Simulation summary

We ran DD-PBE0 on HSE06 geometries on a nearest-neighbor Sn_Hf–Ca_Hf pair in m-HfO₂ (charge -1, spin 1/2, about C1 symmetry, nucleus: Hf with 7 O at 2.03 to 2.28 Å, 3.84 Å from the atom with the most spin) (remark: this charge is never the stable one) and found that its integrated spin magnetization in the atom's Voronoi volume is 0.001 electrons.